DFT results

* Ni$_{4}$La$_{2}$Sb$_{3}$As [P$\bar{4}$m2]: HSE calculated E$_{gap}$ 0.00 eV
* Er3Pd20P6 [Fm-3m]: r²SCAN CIELAB lightness 74, a* 3, yellowness (b*) 6, CIE 1976 a,b chroma 7